Simulation summary

monoclinic hafnium oxide (P21/c, #14), Li–Ti complex (Li_i–Ti_Hf), charge 0, spin 1/2, about C1 symmetry, nucleus: Hf with 7 O at 2.06 to 2.26 Å, 3.39 Å from the atom with the most spin by DD-PBE0 on HSE06 geometries -> spin-up minus spin-down electron count in the atom's Voronoi cell 0.003 electrons
3C-silicon carbide (F-43m, #216), Au dopant on a Si site (Au_Si), 3C polytype, charge 0, spin 3/2, about Td symmetry, nucleus: C with 3 Si at 1.85 Å and 1 Au at 2.12 Å, 2.12 Å from the atom with the most spin, mean of 4 alike by r2SCAN on HSE06 geometries -> spin-up minus spin-down electron count in the atom's Voronoi cell 0.383 electrons
zinc-blende gallium phosphide, vacancy–O complex (V_Ga–O_P), charge 0, spin 1, about C3v symmetry, nucleus: Ga with 4 P at 2.36 to 2.37 Å, 4.6 Å from the atom with the most spin, mean of 6 alike by DD-PBE0 on HSE06 geometries -> spin-up minus spin-down electron count in the atom's Voronoi cell -0.001 electrons